DFT results

r2SCAN with HSE06 band edges gives Cu in an interstitial position in 4H-germanium (space group #194) (under the most favorable growth conditions for the defect) a defect formation enthalpy with the Fermi energy at midgap of 1.99 eV. r2SCAN with HSE06 band edges predicts that Br on the S site in bismuth gallium sulfide BiGa<sub>2</sub>S<sub>4</sub> (space group #126) (remark: further charges may be stable) has a transition level ε(1+/1-) measured from the VBM of 2.27 eV and a transition level ε(1+/1-) measured down from the CBM of 1.02 eV. r2SCAN with HSE06 band edges gives antisite S on the Ga sublattice in defect chalcopyrite zinc thiogallate (crystallographic site 2c, frac. coords. [0, 0.5, 0.25]) (remark: further charges may be stable) a transition level ε(3+/2+) measured from the VBM of 0.04 eV, a transition level ε(3+/2+) measured down from the CBM of 3.50 eV, a transition level ε(2+/1+) measured from the VBM of 0.17 eV, a transition level ε(2+/1+) measured down from the CBM of 3.37 eV, a transition level ε(0/1-) measured from the VBM of 1.82 eV and a transition level ε(0/1-) measured down from the CBM of 1.72 eV. r2SCAN with HSE06 band edges predicts that a vacancy on the Ag sublattice in Ag<sub>3</sub>SbS<sub>4</sub> (space group #121) (2a site (0, 0, 0), most favorable growth conditions for the defect) has a defect formation enthalpy with the Fermi energy at midgap of 0.68 eV. r2SCAN gives the (100) surface of MgZr2Ti (space group P4/mmm) (ending in half a plane of MgTi over 2 Zr) a WF of 3.6 eV. HSE06 gives H in an interstitial position in strontium phosphide SrP<sub>2</sub> (space group #14) a transition level ε(1+/1-) measured from the VBM of 0.91 eV and a transition level ε(1+/1-) measured down from the CBM of 0.54 eV. r2SCAN predicts that the (1 0 2) surface of MgGa<sub>2</sub>SiN<sub>4</sub> (space group #121) (outermost layer MgGa<sub>2</sub>SiN<sub>4</sub>, subsurface MgGa<sub>2</sub>SiN<sub>4</sub>, from the bulk band edges) has an E<sub>vac</sub> − E<sub>CBM</sub> of 2.7 eV. r2SCAN+rVV10 with HSE06 band edges predicts that a vacancy on the Se sublattice in InAsSe<sub>3</sub> (space group #36) (site 4a: 0 0.08 0.34) (remark: further charges may be stable) has a transition level ε(2+/0) measured from the VBM of 0.82 eV, a transition level ε(2+/0) measured down from the CBM of 0.40 eV, a transition level ε(0/2-) measured from the VBM of 0.91 eV and a transition level ε(0/2-) measured down from the CBM of 0.31 eV. r2SCAN+rVV10 predicts that Bi and Sr on each other's sites in Sr2Bi2O2Te3 (space group C2/m) (charge: 0) has a swap energy ΔE<sub>swap</sub> for two nearby atoms of 0.69 eV. r2SCAN predicts that a neutral vacancy on the Ir sublattice in barium iridium silicide BaIr<sub>2</sub>Si<sub>2</sub> (space group #14) (in the iridium-rich limit, 4e position at fractional coordinates 0.14, 0.67, 0.67) has an unrelaxed defect formation energy of 2.84 eV and a net moment change of 0.0 μB. r2SCAN+rVV10 gives ZnIn<sub>2</sub>SeS<sub>3</sub> (space group #10) an E<sub>exf</sub> per unit area of 17.6 meV/Å^2, a layer exfoliation energy (ΔE<sub>exf</sub>) of 33 meV/atom, a monolayer IP of 6.52 eV and a monolayer EA of 4.68 eV. r2SCAN predicts that the (0 1 0) surface of barium germanide Ba<sub>7</sub>Ge<sub>6</sub> (space group #62) (outermost layer a half-occupied layer of Ba, subsurface Ba and Ge and, on the other side, outermost layer a half-occupied layer of Ba, subsurface BaGe<sub>2</sub>) has an average surface formation energy of 0.68 J/m^2 and a mean direction-averaged surface stress (tensile positive) of 0.5 N/m. r2SCAN+rVV10 gives NaNbCl<sub>6</sub> (sodium hexachloroniobate) (space group #14) a formation enthalpy of -1.7 eV per atom. r2SCAN with HSE06 band edges predicts that an Al substitutional on Sn in benitoite-type BaSnSi₃O₉ (remark: further charges may be stable) has a zero-phonon transition energy for electron capture by the q = 0 defect of 3.92 eV, a relaxation energy E<sub>rel</sub> (electron capture, initial charge 0) of 1.33 eV, a mean phonon energy ħω for electron capture at q = 0 of 82 meV, a lower limit of the Huang-Rhys parameter for electron capture at q = 0 of 16.3, a configuration-coordinate crossing-point barrier for electron capture by the 0 charge state of 1.25 eV and a luminescence peak if a centre of charge 0 captures an electron radiatively of 2.58 eV. r2SCAN+rVV10 with HSE06 band edges predicts that a vacancy on the Te sublattice in Sc<sub>2</sub>Te<sub>3</sub> (scandium(III) telluride) (space group #70) (Wyck. 32h, x/a = 0.12, y/b = 0.37, z/c = 0.54, allowed chemical potentials that minimize the defect's E<sub>f</sub>) (remark: further charges may be stable) has a defect formation enthalpy with the Fermi energy at midgap of 1.80 eV. r2SCAN predicts that a self-trapped hole in ScAl3N4 (space group Cm) has an E<sub>trap</sub> of 0.29 eV, an energy level above the valence band maximum of 0.84 eV, a structural distortion energy ΔE<sub>dist</sub> of 0.55 eV and a hopping energy barrier E<sub>hop</sub> of 0.10 eV. r2SCAN with HSE06 band edges predicts that Li on Sr's site in Ba2SrO3 (space group Immm) (in the growth that favours it most) has a formation energy (charge +1, Fermi level at VBM) of 1.45 eV, a formation energy (charge 0, Fermi level at VBM) of 1.72 eV and a formation energy (charge -1, Fermi level at VBM) of 2.24 eV. r2SCAN+rVV10 with HSE06 band edges gives fluorine at the selenium position in La₃CuSnSe₇ (space group P6₃, #173) (Wyckoff position 6c at (0.1, 0.25, 0.47)) a transition level ε(1+/1-) measured from the VBM of 1.76 eV and a transition level ε(1+/1-) measured down from the CBM of 0.42 eV. r2SCAN+rVV10 predicts that the (100) surface of tetragonal Rb2TeI6 (space group P4/mnc) (ending in I over I and Rb2TeI2, from the bulk band edges) has an ionization potential (IP) of 6.2 eV. r2SCAN with HSE06 band edges gives Se on Br's site in SrBiO2Br (space group Cmcm) a number of unpaired electrons in the +1 charge state of 0.00, a number of unpaired electrons in the 0 charge state of 1 and a number of unpaired electrons in the -1 charge state of 0.00. r2SCAN+rVV10 predicts that the (0 0 1) surface of beryllium tin antimonide BeSnSb<sub>2</sub> (space group #122) (outermost layer a half-occupied layer of Sb, subsurface BeSn) has a half the trace of the surface stress tensor (tensile positive) of 0.8 N/m. r2SCAN+rVV10 with HSE06 band edges predicts that Al on Mg's site in Mg4TeSe2S (space group P-4m2) (site 2g at 0 0.5 0.15, in the growth that favours it most) (remark: further charges may be stable) has a defect formation enthalpy with the Fermi energy at midgap of 0.05 eV. r2SCAN+U+rVV10 gives the (110) surface of Rb2WCl6 (space group C2/m) (ending in RbCl3 over W) a calculated surface electronic gap of 1.64 eV. r2SCAN predicts that the (1 1 1) surface of perovskite-type SmRh<sub>3</sub>B (outermost layer a half-occupied layer of B, subsurface SmRh<sub>3</sub>) has a half the trace of the surface stress tensor (tensile positive) of 2.0 N/m. r2SCAN predicts that a chemically disordered alloy of Mn<sub>0.25</sub>Cr<sub>0.75</sub>Au<sub>4</sub> (space group #87) has an average nearest-neighbor distance d(Cr–Au) of 2.88 Å and an average nearest-neighbor distance d(Mn–Au) of 2.88 Å. HSE06 gives Ga vacancy in Zn3InGaO6 (space group R3m) a transition level ε(1+/2-) measured from the VBM of 0.94 eV, a transition level ε(1+/2-) measured down from the CBM of 1.85 eV, a transition level ε(2-/3-) measured from the VBM of 1.61 eV and a transition level ε(2-/3-) measured down from the CBM of 1.18 eV. HSE06 gives Te vacancy in BaTe (space group P63/mmc) (remark: further charges may be stable) a transition level ε(2+/1+) measured from the VBM of 1.07 eV, a transition level ε(2+/1+) measured down from the CBM of 0.94 eV, a transition level ε(1+/0) measured from the VBM of 1.89 eV and a transition level ε(1+/0) measured down from the CBM of 0.12 eV. r2SCAN+rVV10 predicts that the silver protactinium chloride AgPaCl<sub>6</sub> (space group #12) has a cell volume per atom of 27 Å³ per atom. r2SCAN+rVV10 with HSE06 band edges predicts that a vacancy on the Mg sublattice in strontium magnesium bismuth antimonide Sr<sub>2</sub>MgBiSb (space group #36) (remark: further charges may be stable) has a zero-phonon transition energy for electron capture by the q = -1 defect of 1.02 eV. HSE06 gives Li on Zn's site in CdZnGe2P4 (space group I-4) a transition level ε(0/1-) measured from the VBM of 0.03 eV and a transition level ε(0/1-) measured down from the CBM of 1.82 eV. r2SCAN+rVV10 gives the strontium yttrium gold selenide SrYAuSe<sub>3</sub> (space group #62) a calculated E<sub>g</sub>^dir of 1.55 eV and a calculated band gap in the presence of spin-orbit coupling of 1.48 eV. r2SCAN+rVV10 with HSE06 band edges gives Sb on the Te site in monoclinic gallium(II) telluride (space group #12) (4i site at (0.34, 0, 0.32), under the growth conditions most favorable for the defect) a formation energy (charge 0, Fermi level at VBM) of 0.93 eV and a formation energy (charge -1, Fermi level at VBM) of 1.02 eV.